cuprite (Cu2O), chlorine substitutional on oxygen, charge +1, atom: Cu with 1 O at 1.83 Å and 1 Cl at 2.13 Å, 2.1 Å from the defect
functional: r2SCAN
QTAIM atomic charge of Cu in the ground state: 0.50 e
Cu Bader charge variation ΔQ with respect to the perfect lattice: -0.05 e

HfO2 (space group Pca2_1), complex of hydrogen at an interstitial site and a carbon substitutional on oxygen, q = -1, 4-coordinate O site, point group C1
functional: r2SCAN
length of the defect's H-C bond: 1.096 Å
total magnetic moment (spin contribution): 0 Bohr magnetons

aqueous conversion of [Hg(NH3)2(H2O)3]²⁺ (trigonal bipyramidal, singlet) to [Hg(NH3)2]²⁺ (linear, singlet), atom balance closed with H2O(liq)
functional: ωB97M-V/SMD//B3LYP-D4 with no outer waters
remark: not checked against measurements
Gibbs energy change under standard-state conditions at 25 °C: -3.8 kJ/mol

an isolated pair of neutral Ne and Au atoms, lowest electronic state found, spin-unrestricted
functional: scalar-relativistic r²SCAN
total spin squared ⟨S²⟩ at an interatomic distance of 1.2 Å: 0.75
total spin squared ⟨S²⟩ at an interatomic distance of 1.3 Å: 0.75
total spin squared ⟨S²⟩ at an interatomic distance of 1.4 Å: 0.75
total spin squared ⟨S²⟩ at an interatomic distance of 1.5 Å: 0.75
total spin squared ⟨S²⟩ at an interatomic distance of 1.6 Å: 0.75
total spin squared ⟨S²⟩ at an interatomic distance of 1.8 Å: 0.75

individual W atom on the (111) surface of Pt
functional: transition-state theory on r²SCAN+rVV10
remark: this method missed its lab check on barriers; the program warned about an electronic state
jump rate per path along the easiest diffusion direction at 25 °C: 370000 s⁻¹
jump rate per path along the easiest diffusion direction at 100 °C: 9.7e+06 s⁻¹
jump rate per path along the easiest diffusion direction at 250 °C: 4.1e+08 s⁻¹
jump rate per path along the easiest diffusion direction at 400 °C: 3.2e+09 s⁻¹

pristine Ru(0001) slab, band of the Mo-F stretch of F bonded to Mo (one mode per cell) at the reacting site after the step MoF6 → MoF5* + F*, 1.0 nm² per periodic cell
functional: rev-vdW-DF2
remark: such values missed their lab check in r2SCAN+rVV10; the product may have lower forms
harmonic frequency ω: 659 1/cm

β-Si3N4(0001) with 6.0 NH2 and 6.0 NH per nm², etch step (*N)2(*NH)Si(NH2) + HF(g) + NH3(g) → (*N)2SiF(NH2)···*NH2 + NH3(g) (HF adding across the Si-N back bond (to *NH), with NH3 as the proton's relay), 1.50 nm² cell
functional: transition-state theory on rev-vdW-DF2//r²SCAN+rVV10
remark: r2SCAN+rVV10 missed its lab check on barriers; a lower path may exist
log10 of the unimolecular rate constant in s⁻¹ at 25 °C, adsorbed state to transition state: -12.6
log10 of the unimolecular rate constant in s⁻¹ at 250 °C, adsorbed state to transition state: -2.3
log10 of the unimolecular rate constant in s⁻¹ at 600 °C, adsorbed state to transition state: 3.1

gas-phase reaction SiI3OC(CH3)(CHC(CH3)(O)) → SiI2OC(CH3)(CHC(CH3)(O)) + I
functional: a collision-limit estimate on ωB97M-V//PBE0-D3(BJ) with Lindemann falloff
remark: not checked against measurements
log10 of the upper limit to the rate constant in s⁻¹ at 300 °C in 100 Pa of N2: 4.8